Simulation summary

[r2SCAN] NaInCl₃ (space group R3), (21̄1̄3) surface plane: surface energy = 0.19 J/m2
[r2SCAN+U+rVV10] LiMnCl₃ (space group C2/m): density = 2.71 g/cm³, energy above competing phases = 19 meV/atom
[a photodiode's simulation (drift-diffusion, with HSE06's gap and carriers and r2SCAN+rVV10's spectrum)] ScSbTe₃ (space group R3m): photodiode bandwidth = 5.71 GHz, bandwidth-efficiency product = 5.71 GHz, saturation current density = 964.8 A/cm², quantum efficiency at 850 nm = 100 %
[r2SCAN] ErMn₆Sn₆ (space group P6/mmm), (101̄1) surface plane: surface energy = 0.94 J/m2
[HSE06, on the structure from r2SCANh] BaCa₃Ti₄O₁₂ (space group I4mm): electronic permittivity in HSE06 = 4.46
[r2SCAN+rVV10] CdIn₄Sb₄S (space group R3m): mean linear thermal expansion at 300 K in the full quasi-harmonic approximation by r2SCAN = 5.9 10⁻⁶/K, share of the positive part of the expansion at 300 K that modes with a negative Grüneisen parameter cancel, by r2SCAN = 33 %, highest thermal expansion in any direction at 300 K by r2SCAN = 6.2 10⁻⁶/K, lowest thermal expansion in any direction at 300 K by r2SCAN = 4.5 10⁻⁶/K, thermal expansion along the least expanding axis at 300 K by r2SCAN with dispersion forces = 4.5 10⁻⁶/K
[r2SCAN] NiAuGa₄ (space group P4/mmm): magnetic moment = 0.00 μB/atom
[the Bethe-Salpeter equation for an X-ray absorption spectrum (on r2SCAN's bands)] K₃DyAs₂S₈ (space group C2/c) (remark: at one of S's 4 sites): cross-section at the first peak of the S K edge by the Bethe-Salpeter equation = 0.25 Mb
[AMSET (on r2SCAN's bands)] β-germanium disulfide, wavelength: 355, thickness: 2000, diameter: 50, bias: 3, gap: HSE06, bands: semilocal, hole mobility: 10.5 (remark: with an input set by hand): mobility of electrons in the photodiode = 21.1 cm²/(V s)
[r2SCAN with independent particles and HSE06's gap, at long wavelengths] Hf₂ZrN₄ (space group Pnma): long-wave birefringence by independent particles = 0.134, long-wave refractive index by independent particles = 2.88
[r2SCAN] GdBi₃Fe₄O₁₂ (space group Pm): bulk modulus = 181 GPa
[r2SCAN] BaSrTa2O7 (space group Immm): shear modulus = 76 GPa, Young's modulus = 191 GPa